When orthorhombic ordered Ba0.5Ca0.5MgBi2 (Imma) is calculated with DFT (LDA) (remark: doubtful: it includes the strain energy of another functional's geometry), the energy of mixing from BaMgBi2 and CaMgBi2 in the P4/nmm structure is 17.43 meV/atom.